r2SCAN with HSE06 band edges gives Hf on the Li site in Li₂HfO₃ (space group #15) (site 4e at 0 0.24 0.25, in the growth that favours it most) (remark: further charges may be stable) a formation energy with Fermi level at valence band top (charge +3) of -12.22 eV, a formation energy with Fermi level at valence band top (charge +2) of -7.32 eV and a formation energy with Fermi level at valence band top (charge +1) of -2.50 eV.
DFT (r2SCAN) gives ScTi₂ZnN (space group #123) a universal anisotropy index of 0.10.